Relaxed structures from a DFT study of these cases, among others:
- a bilayer of GaSe-type GaInSe2 (Se-Ga-In-Se from the bottom) on ZrSe2 in AbC AccA stacking; sites lettered from the bottom, anions in capitals, strained to a common lattice
- a bilayer of GaSe-type GaInSe2 (Se-Ga-In-Se from the bottom) on ZrSe2 in AbC BaaB stacking; sites lettered from the bottom, anions in capitals, strained to a common lattice
- a bilayer of GaSe-type GaInSe2 (Se-Ga-In-Se from the bottom) on ZrSe2 midway between AbC AccA and AbC BaaB stacking; sites lettered from the bottom, anions in capitals, strained to a common lattice
- a bilayer of GaSe-type GaInSe2 (Se-Ga-In-Se from the bottom) on ZrSe2 in AbC CbbC stacking; sites lettered from the bottom, anions in capitals, strained to a common lattice
- a bilayer of GaSe-type GaInSe2 (Se-Ga-In-Se from the bottom) on ZrSe2 sliding from AbC AccA to AbC BaaB stacking; sites lettered from the bottom, anions in capitals, strained to a common lattice
- a bilayer of GaSe-type GaInSe2 (Se-Ga-In-Se from the bottom) on ZrSe2 with its upper layer shifted 1/6 of the cell's long diagonal from AbC CbbC stacking; sites lettered from the bottom, anions in capitals, strained to a common lattice
- a bilayer of GaSe-type GaInSe2 (Se-Ga-In-Se from the bottom) on ZrSe2 with its upper layer shifted 5/12 of the cell's long diagonal from AbC CbbC stacking; sites lettered from the bottom, anions in capitals, strained to a common lattice
- a bilayer of GaSe-type GaInSe2 (Se-Ga-In-Se from the bottom) on ZrSe2 with its upper layer shifted 7/12 of the cell's long diagonal from AbC CbbC stacking; sites lettered from the bottom, anions in capitals, strained to a common lattice

They can include metastable forms, forms that only their symmetry keeps from distorting, and reference structures, such as a clean host or a free molecule. Many lattices were held, and may come from another functional.

A free-standing sheet (2 Se and 1 Zr atoms), relaxed in r2SCAN+rVV10:
3
Lattice="3.3188 -1.9161 0 3.3188 1.9161 0 0 0 18" pbc="T T F"
Se 0 0 7.45
Zr 2.213 0 9
Se 4.425 0 10.55

A free-standing sheet (1 Ga, 1 In and 2 Se atoms), relaxed in r2SCAN+rVV10:
4
Lattice="3.3188 -1.9161 0 3.3188 1.9161 0 0 0 20" pbc="T T F"
Se 0 0 7.442
Ga 2.213 0 8.577
In 2.213 0 11.189
Se 0 0 12.561

A free-standing sheet (1 Ga, 1 In, 4 Se and 1 Zr atoms), relaxed in r2SCAN+rVV10:
7
Lattice="3.3188 -1.9161 0 3.3188 1.9161 0 0 0 26" pbc="T T F"
Se 0 0 6.982
Zr 2.213 0 8.532
Se 4.425 0 10.081
Se 4.425 0 13.889
Ga 2.213 0 15.025
In 2.213 0 17.637
Se 4.425 0 19.009

A free-standing sheet (1 Ga, 1 In, 4 Se and 1 Zr atoms), relaxed in r2SCAN+rVV10 with the layers' lateral shift held:
7
Lattice="3.3188 -1.9161 0 3.3188 1.9161 0 0 0 26" pbc="T T F"
Se 0.001 0 7.128
Zr 2.216 0 8.679
Se 4.421 0 10.228
Se 5.551 0 13.759
Ga 3.335 0 14.894
In 3.3 0 17.506
Se 5.513 0 18.878

A free-standing sheet (1 Ga, 1 In, 4 Se and 1 Zr atoms), relaxed in r2SCAN+rVV10:
7
Lattice="3.3188 -1.9161 0 3.3188 1.9161 0 0 0 26" pbc="T T F"
Se 0 0 7.291
Zr 2.213 0 8.841
Se 4.425 0 10.393
Se 0 0 13.567
Ga 4.425 0 14.702
In 4.425 0 17.314
Se 0 0 18.686

A free-standing sheet (1 Ga, 1 In, 4 Se and 1 Zr atoms), relaxed in r2SCAN+rVV10 with the layers' lateral shift held:
7
Lattice="3.3188 -1.9161 0 3.3188 1.9161 0 0 0 26" pbc="T T F"
Se 6.637 0 7.263
Zr 2.211 0 8.813
Se 4.427 0 10.364
Se 0.544 0 13.607
Ga 4.97 0 14.741
In 4.987 0 17.354
Se 0.562 0 18.726

A free-standing sheet (1 Ga, 1 In, 4 Se and 1 Zr atoms), relaxed in r2SCAN+rVV10 with the layers' lateral shift held:
7
Lattice="3.3188 -1.9161 0 3.3188 1.9161 0 0 0 26" pbc="T T F"
Se 0 0 7.23
Zr 2.213 0 8.78
Se 4.425 0 10.331
Se 1.103 0 13.637
Ga 5.526 0 14.772
In 5.536 0 17.385
Se 1.11 0 18.756

A free-standing sheet (1 Ga, 1 In, 4 Se and 1 Zr atoms), relaxed in r2SCAN+rVV10 with the layers' lateral shift held:
7
Lattice="3.3188 -1.9161 0 3.3188 1.9161 0 0 0 26" pbc="T T F"
Se 0 0 7.238
Zr 2.214 0 8.788
Se 4.424 0 10.339
Se 1.664 0 13.626
Ga 6.086 0 14.76
In 6.082 0 17.373
Se 1.656 0 18.744

A free-standing sheet (1 Ga, 1 In, 4 Se and 1 Zr atoms), relaxed in r2SCAN+rVV10:
7
Lattice="3.3188 -1.9161 0 3.3188 1.9161 0 0 0 26" pbc="T T F"
Se 0 0 7.255
Zr 2.213 0 8.804
Se 4.425 0 10.356
Se 2.213 0 13.595
Ga 0 0 14.729
In 0 0 17.342
Se 2.213 0 18.713

A free-standing sheet (1 Ga, 1 In, 4 Se and 1 Zr atoms), relaxed in r2SCAN+rVV10 with the layers' lateral shift held:
7
Lattice="3.3188 -1.9161 0 3.3188 1.9161 0 0 0 26" pbc="T T F"
Se -0.001 0 7.118
Zr 2.209 0 8.668
Se 4.429 0 10.218
Se 3.304 0 13.767
Ga 1.096 0 14.902
In 1.119 0 17.514
Se 3.331 0 18.886

A free-standing sheet (2 Se and 1 Zr atoms), relaxed in rev-vdW-DF2:
3
Lattice="3.3204 -1.917 0 3.3204 1.917 0 0 0 18" pbc="T T F"
Se 0 0 7.44
Zr 2.214 0 9
Se 4.427 0 10.56

A free-standing sheet (1 Ga, 1 In and 2 Se atoms), relaxed in rev-vdW-DF2:
4
Lattice="3.3204 -1.917 0 3.3204 1.917 0 0 0 20" pbc="T T F"
Se 0 0 7.402
Ga 2.214 0 8.571
In 2.214 0 11.198
Se 0 0 12.602

A free-standing sheet (1 Ga, 1 In, 4 Se and 1 Zr atoms), relaxed in rev-vdW-DF2:
7
Lattice="3.3204 -1.917 0 3.3204 1.917 0 0 0 26" pbc="T T F"
Se 0 0 6.995
Zr 2.214 0 8.557
Se 4.427 0 10.116
Se 4.427 0 13.808
Ga 2.214 0 14.979
In 2.214 0 17.607
Se 4.427 0 19.012

A free-standing sheet (1 Ga, 1 In, 4 Se and 1 Zr atoms), relaxed in rev-vdW-DF2 with the layers' lateral shift held:
7
Lattice="3.3204 -1.917 0 3.3204 1.917 0 0 0 26" pbc="T T F"
Se 0 0 7.13
Zr 2.217 0 8.691
Se 4.423 0 10.252
Se 5.555 0 13.687
Ga 3.337 0 14.857
In 3.301 0 17.485
Se 5.515 0 18.89

A free-standing sheet (1 Ga, 1 In, 4 Se and 1 Zr atoms), relaxed in rev-vdW-DF2:
7
Lattice="3.3204 -1.917 0 3.3204 1.917 0 0 0 26" pbc="T T F"
Se 0 0 7.282
Zr 2.214 0 8.843
Se 4.427 0 10.407
Se 0 0 13.502
Ga 4.427 0 14.672
In 4.427 0 17.301
Se 0 0 18.705

A free-standing sheet (1 Ga, 1 In, 4 Se and 1 Zr atoms), relaxed in rev-vdW-DF2 with the layers' lateral shift held:
7
Lattice="3.3204 -1.917 0 3.3204 1.917 0 0 0 26" pbc="T T F"
Se 6.64 0 7.26
Zr 2.213 0 8.82
Se 4.428 0 10.384
Se 0.542 0 13.538
Ga 4.971 0 14.708
In 4.991 0 17.336
Se 0.564 0 18.741

A free-standing sheet (1 Ga, 1 In, 4 Se and 1 Zr atoms), relaxed in rev-vdW-DF2 with the layers' lateral shift held:
7
Lattice="3.3204 -1.917 0 3.3204 1.917 0 0 0 26" pbc="T T F"
Se 0 0 7.225
Zr 2.214 0 8.786
Se 4.427 0 10.349
Se 1.102 0 13.569
Ga 5.528 0 14.74
In 5.539 0 17.369
Se 1.112 0 18.773

A free-standing sheet (1 Ga, 1 In, 4 Se and 1 Zr atoms), relaxed in rev-vdW-DF2 with the layers' lateral shift held:
7
Lattice="3.3204 -1.917 0 3.3204 1.917 0 0 0 26" pbc="T T F"
Se 0 0 7.237
Zr 2.215 0 8.796
Se 4.426 0 10.36
Se 1.665 0 13.556
Ga 6.089 0 14.725
In 6.085 0 17.354
Se 1.657 0 18.759

A free-standing sheet (1 Ga, 1 In, 4 Se and 1 Zr atoms), relaxed in rev-vdW-DF2:
7
Lattice="3.3204 -1.917 0 3.3204 1.917 0 0 0 26" pbc="T T F"
Se 0 0 7.251
Zr 2.214 0 8.81
Se 4.427 0 10.374
Se 2.214 0 13.527
Ga 0 0 14.696
In 0 0 17.325
Se 2.214 0 18.73

A free-standing sheet (1 Ga, 1 In, 4 Se and 1 Zr atoms), relaxed in rev-vdW-DF2 with the layers' lateral shift held:
7
Lattice="3.3204 -1.917 0 3.3204 1.917 0 0 0 26" pbc="T T F"
Se 0 0 7.118
Zr 2.21 0 8.678
Se 4.431 0 10.24
Se 3.303 0 13.696
Ga 1.095 0 14.866
In 1.121 0 17.494
Se 3.335 0 18.899

A free-standing sheet (2 Se and 1 Zr atoms), relaxed in optB86b-vdW:
3
Lattice="3.3136 -1.9131 0 3.3136 1.9131 0 0 0 18" pbc="T T F"
Se 0 0 7.436
Zr 2.209 0 9
Se 4.418 0 10.564

A free-standing sheet (1 Ga, 1 In and 2 Se atoms), relaxed in optB86b-vdW:
4
Lattice="3.3136 -1.9131 0 3.3136 1.9131 0 0 0 20" pbc="T T F"
Se 0 0 7.402
Ga 2.209 0 8.572
In 2.209 0 11.194
Se 0 0 12.602

A free-standing sheet (1 Ga, 1 In, 4 Se and 1 Zr atoms), relaxed in optB86b-vdW:
7
Lattice="3.3136 -1.9131 0 3.3136 1.9131 0 0 0 26" pbc="T T F"
Se 0 0 6.993
Zr 2.209 0 8.558
Se 4.418 0 10.121
Se 4.418 0 13.811
Ga 2.209 0 14.983
In 2.209 0 17.607
Se 4.418 0 19.015

A free-standing sheet (1 Ga, 1 In, 4 Se and 1 Zr atoms), relaxed in optB86b-vdW with the layers' lateral shift held:
7
Lattice="3.3136 -1.9131 0 3.3136 1.9131 0 0 0 26" pbc="T T F"
Se 0 0 7.125
Zr 2.213 0 8.69
Se 4.414 0 10.254
Se 5.545 0 13.691
Ga 3.332 0 14.863
In 3.293 0 17.486
Se 5.502 0 18.894

A free-standing sheet (1 Ga, 1 In, 4 Se and 1 Zr atoms), relaxed in optB86b-vdW:
7
Lattice="3.3136 -1.9131 0 3.3136 1.9131 0 0 0 26" pbc="T T F"
Se 0 0 7.28
Zr 2.209 0 8.844
Se 4.418 0 10.411
Se 0 0 13.505
Ga 4.418 0 14.677
In 4.418 0 17.301
Se 0 0 18.709

A free-standing sheet (1 Ga, 1 In, 4 Se and 1 Zr atoms), relaxed in optB86b-vdW with the layers' lateral shift held:
7
Lattice="3.3136 -1.9131 0 3.3136 1.9131 0 0 0 26" pbc="T T F"
Se 6.626 0 7.256
Zr 2.209 0 8.82
Se 4.419 0 10.386
Se 0.541 0 13.542
Ga 4.96 0 14.714
In 4.981 0 17.337
Se 0.564 0 18.745

A free-standing sheet (1 Ga, 1 In, 4 Se and 1 Zr atoms), relaxed in optB86b-vdW with the layers' lateral shift held:
7
Lattice="3.3136 -1.9131 0 3.3136 1.9131 0 0 0 26" pbc="T T F"
Se 0 0 7.223
Zr 2.209 0 8.787
Se 4.418 0 10.353
Se 1.1 0 13.573
Ga 5.517 0 14.745
In 5.527 0 17.368
Se 1.109 0 18.776

A free-standing sheet (1 Ga, 1 In, 4 Se and 1 Zr atoms), relaxed in optB86b-vdW with the layers' lateral shift held:
7
Lattice="3.3136 -1.9131 0 3.3136 1.9131 0 0 0 26" pbc="T T F"
Se 0 0 7.231
Zr 2.211 0 8.794
Se 4.417 0 10.361
Se 1.661 0 13.561
Ga 6.077 0 14.732
In 6.072 0 17.356
Se 1.654 0 18.764

A free-standing sheet (1 Ga, 1 In, 4 Se and 1 Zr atoms), relaxed in optB86b-vdW:
7
Lattice="3.3136 -1.9131 0 3.3136 1.9131 0 0 0 26" pbc="T T F"
Se 0 0 7.247
Zr 2.209 0 8.81
Se 4.418 0 10.377
Se 2.209 0 13.531
Ga 0 0 14.702
In 0 0 17.326
Se 2.209 0 18.734

A free-standing sheet (1 Ga, 1 In, 4 Se and 1 Zr atoms), relaxed in optB86b-vdW with the layers' lateral shift held:
7
Lattice="3.3136 -1.9131 0 3.3136 1.9131 0 0 0 26" pbc="T T F"
Se 0 0 7.113
Zr 2.206 0 8.677
Se 4.422 0 10.242
Se 3.295 0 13.701
Ga 1.091 0 14.873
In 1.12 0 17.496
Se 3.329 0 18.904

A free-standing sheet (2 Se and 1 Zr atoms), relaxed in LDA:
3
Lattice="3.2617 -1.8831 0 3.2617 1.8831 0 0 0 18" pbc="T T F"
Se 0 0 7.453
Zr 2.174 0 9
Se 4.349 0 10.547

A free-standing sheet (1 Ga, 1 In and 2 Se atoms), relaxed in LDA:
4
Lattice="3.2617 -1.8831 0 3.2617 1.8831 0 0 0 20" pbc="T T F"
Se 0 0 7.45
Ga 2.174 0 8.596
In 2.174 0 11.17
Se 0 0 12.554

A free-standing sheet (1 Ga, 1 In, 4 Se and 1 Zr atoms), relaxed in LDA:
7
Lattice="3.2617 -1.8831 0 3.2617 1.8831 0 0 0 26" pbc="T T F"
Se 0 0 7.11
Zr 2.174 0 8.659
Se 4.349 0 10.207
Se 4.349 0 13.802
Ga 2.174 0 14.951
In 2.174 0 17.526
Se 4.349 0 18.91

A free-standing sheet (1 Ga, 1 In, 4 Se and 1 Zr atoms), relaxed in LDA with the layers' lateral shift held:
7
Lattice="3.2617 -1.8831 0 3.2617 1.8831 0 0 0 26" pbc="T T F"
Se 0 0 7.252
Zr 2.177 0 8.8
Se 4.347 0 10.35
Se 5.453 0 13.675
Ga 3.275 0 14.825
In 3.247 0 17.399
Se 5.421 0 18.784

A free-standing sheet (1 Ga, 1 In, 4 Se and 1 Zr atoms), relaxed in LDA:
7
Lattice="3.2617 -1.8831 0 3.2617 1.8831 0 0 0 26" pbc="T T F"
Se 0 0 7.428
Zr 2.174 0 8.975
Se 4.349 0 10.53
Se 0 0 13.475
Ga 4.349 0 14.625
In 4.349 0 17.2
Se 0 0 18.585

A free-standing sheet (1 Ga, 1 In, 4 Se and 1 Zr atoms), relaxed in LDA with the layers' lateral shift held:
7
Lattice="3.2617 -1.8831 0 3.2617 1.8831 0 0 0 26" pbc="T T F"
Se 6.523 0 7.4
Zr 2.174 0 8.947
Se 4.35 0 10.501
Se 0.531 0 13.514
Ga 4.881 0 14.664
In 4.904 0 17.239
Se 0.556 0 18.623

A free-standing sheet (1 Ga, 1 In, 4 Se and 1 Zr atoms), relaxed in LDA with the layers' lateral shift held:
7
Lattice="3.2617 -1.8831 0 3.2617 1.8831 0 0 0 26" pbc="T T F"
Se 0 0 7.361
Zr 2.175 0 8.907
Se 4.349 0 10.461
Se 1.081 0 13.55
Ga 5.429 0 14.699
In 5.443 0 17.274
Se 1.094 0 18.659

A free-standing sheet (1 Ga, 1 In, 4 Se and 1 Zr atoms), relaxed in LDA with the layers' lateral shift held:
7
Lattice="3.2617 -1.8831 0 3.2617 1.8831 0 0 0 26" pbc="T T F"
Se 0 0 7.365
Zr 2.176 0 8.911
Se 4.348 0 10.465
Se 1.633 0 13.541
Ga 5.979 0 14.69
In 5.979 0 17.265
Se 1.63 0 18.65

A free-standing sheet (1 Ga, 1 In, 4 Se and 1 Zr atoms), relaxed in LDA:
7
Lattice="3.2617 -1.8831 0 3.2617 1.8831 0 0 0 26" pbc="T T F"
Se 0 0 7.378
Zr 2.174 0 8.923
Se 4.349 0 10.478
Se 2.174 0 13.514
Ga 0 0 14.663
In 0 0 17.238
Se 2.174 0 18.622

A free-standing sheet (1 Ga, 1 In, 4 Se and 1 Zr atoms), relaxed in LDA with the layers' lateral shift held:
7
Lattice="3.2617 -1.8831 0 3.2617 1.8831 0 0 0 26" pbc="T T F"
Se 0.001 0 7.237
Zr 2.172 0 8.785
Se 4.351 0 10.334
Se 3.251 0 13.687
Ga 1.08 0 14.836
In 1.096 0 17.411
Se 3.271 0 18.795

A free-standing sheet (1 Ga, 1 In, 4 Se and 1 Zr atoms), relaxed in r2SCAN+rVV10 with the layers' lateral shift held:
7
Lattice="3.3188 -1.9161 0 3.3188 1.9161 0 0 0 26" pbc="T T F"
Se 3.319 1.915 7.18
Zr 2.212 -0.002 8.73
Se 4.425 0.004 10.28
Se 1.102 0.46 13.687
Ga 5.526 0.465 14.822
In 5.536 0.495 17.434
Se 1.111 0.495 18.806
